[DFT (LDA)] tantalum(V) oxide (#59), (0 1 0) face, t_film = 13.0 Å (remark: doubtful: it includes the strain energy of another functional's geometry): γ_surf = 1.02 J m-2
[DFT-PBEsol] In2GaNSb2 (#119), (1 0 0) face, t_film = 6.1 Å (remark: doubtful: the cell's symmetry or starting geometry may have kept it from a lower structure): γ_surf = 0.50 J m-2
[PET-OMat-S (machine-learned potential)] manganese(II) telluride (#194), (11-20) face, t_film = 4.2 Å (remark: not the ground state): γ_surf = 0.20 J m-2
[DFT (r2SCAN)] calcium magnesium silicide (#62), (0 1 0) face, t_film = 8.8 Å (remark: doubtful: it includes the strain energy of another functional's geometry): γ_surf = 1.08 J m-2
[PBEsol+D3] α-quartz silicon dioxide, (0001) face, t_film = 5.5 Å (remark: doubtful: it includes the strain energy of another functional's geometry): γ_surf = 2.41 J m-2 [observed: SiO2 (quartz, P3121): mean surface energy 0.78 J/m² (powder)]
[SevenNet-l3i5 (machine-learned potential)] CdS (P63/mmc), (10-10) surface, 9.9 Å film: γ_surf = 0.36 J m-2
[DFT-PBE] double perovskite barium yttrium tantalate (#225), (1 1 0) face, t_film = 6.0 Å (remark: doubtful: it includes the strain energy of another functional's geometry): γ_surf = 1.29 J m-2
[PBEsol+U] titania (#180), (10-11) face, t_film = 7.8 Å: γ_surf = 0.24 J m-2 [observed: TiO2 (rutile, P42/mnm): mean surface energy 2.2 J/m² (calorimetry)]